{"formula": "Al(CH3)F2* → AlF2* + CH3* on Mo(110)", "xc": "harmonic transition-state theory on optB88-vdW//rev-vdW-DF2", "remark": "the same calculation in rev-vdW-DF2 missed its lab check on barriers; no saddle, as the path falls straight to the products", "decadic logarithm of the forward rate coefficient in s⁻¹ at 200 °C": 10.5, "decadic logarithm of the forward rate coefficient in s⁻¹ at 300 °C": 10.6, "decadic logarithm of the forward rate coefficient in s⁻¹ at 400 °C": 10.8, "log10 k_b (s⁻¹ per site, unit coverages) at 300 °C": 9.1, "log10 of the reactive sticking probability at 300 °C": 0.0}
{"formula": "reaction Ru(dmbd)(CO)3* + O* → Ru(CH3C(CH)C(CH2)CH3)(CO)3* + OH* on Ru(10-15)", "case": "dmbd: 2,3-dimethylbutadiene", "xc": "harmonic transition-state theory on RPBE//rev-vdW-DF2", "remark": "only an estimate, as no saddle converged", "200 °C forward rate constant per site at unit coverages, log10(k/s⁻¹)": -5.1, "300 °C forward rate constant per site at unit coverages, log10(k/s⁻¹)": -1.7, "400 °C forward rate constant per site at unit coverages, log10(k/s⁻¹)": 0.7, "log10 k_b (s⁻¹ per site, unit coverages) at 300 °C": -14.1}